Computed values

HSE06 predicts that W2Ru5 in R-3m (-1.2% (0001) biaxial strain) has a theoretical electronic band gap of 0.00 eV.